{"compound": "strontium molybdenum nickel phosphide (SrMoNiP2)", "space_group": "I-4m2, no. 119", "system": "(100)-oriented surface, thickness t = 3.9 Å", "method": "HISS", "remark": "doubtful", "calculated band gap [eV]": 0.7}
{"compound": "calcium lanthanum platinum silicide (Ca3LaPt2Si2)", "space_group": "Pm, no. 6", "method": "PET-OMAD-S (machine-learned potential)", "transverse speed of sound in a polycrystal [km/s]": 1.840, "elastic Debye temperature [K]": 213.3}